Task: estimate the r²SCAN+U result for VSrO3 [P4/mbm].
Answer: compression modulus 178 GPa

Task: estimate the r2SCAN result for AlGa12Mg3 [P4/mmm].
Answer: 4s-projected local density of states at the Fermi level per eV per gallium atom 0.10, 4p-projected local density of states at the Fermi level per eV per gallium atom 0.26 and 3p-projected local density of states at the Fermi level per eV per aluminum atom 0.18

Task: estimate the r2SCAN result for Ga2RhCoLa [P2_1/m].
Answer: largest magnetic moment from the spin density integrated over an atomic sphere 1.19 μB

Q: What does r2SCAN give for InCdY [P6_3mc]?
A: The number of electrons in occupied 4d states per Y atom is 2.2, the centre of gravity of the occupied Y 4d states with respect to the Fermi energy is -1.98 eV, the number of electrons in occupied 4d states per Cd atom is 9.9, the centre of gravity of the occupied Cd 4d states with respect to the Fermi energy is -9.23 eV, the number of electrons in occupied 5s states per In atom is 1.3 and the centre of gravity of the occupied In 5s states with respect to the Fermi energy is -5.93 eV.

Q: What does r2SCAN give for Au6HfSc [C2/m]?
A: The ħω_p (intraband, unscreened) is 4.98 eV, the lowest principal unscreened plasma frequency is 4.20 eV, the lowest plasmon energy ħω_pl is 11.59 eV, the LSPR quality factor −ε′/ε″ (λ = 633 nm) is 0.27, the solar energy absorption of an opaque layer is 40 % and the visible light transmittance of a 10 nm film is 38 %.

Q: What does r²SCAN+rVV10 give for In2KCsCl4 [P2/m]?
A: The Bader partial charge averaged over Cs sites is 0.84 e, the Bader partial charge averaged over K sites is 0.86 e, the Bader partial charge averaged over In sites is 0.78 e and the Bader partial charge averaged over Cl sites is -0.81 e.

Q: What does r²SCAN + SOC give for Ca2(CN2)Cl2 [C2/m]?
A: The r2SCAN band gap with spin-orbit coupling is 5.04 eV.

Q: What does r2SCAN give for La2Co2SiC [Immm]?
A: The elastic stiffness constant C44 is 14.4 GPa, the elastic stiffness constant C55 is 21.0 GPa and the elastic stiffness constant C66 is 40.1 GPa.